Calculated properties

Calculations on Ga$_{9}$Sb$_{8}$N (space group P1, No. 1) with r2SCAN yield a bulk modulus of 55 GPa.